First-principles data

When NiPdTeO6 (space group P42nm, No. 102) is calculated with r2SCAN+U, the volume is 11 Å³/atom.